First-principles data

Compound	Space group	Functional	Remark	Result
NaLaPd2In4	No. 38	r²SCAN	-	ΔE_f -0.62 eV/atom
SrAuBi	No. 194	r²SCAN+rVV10	metallic, and in good metals electrons carry most of the heat	K/G 1.99; longitudinal sound velocity v_L 2.99 km/s; S-wave velocity V_S 1.64 km/s; mean sound speed 1.83 km/s; Debye temp. 177 K; minimum phonon thermal conductivity 0.37 W/mK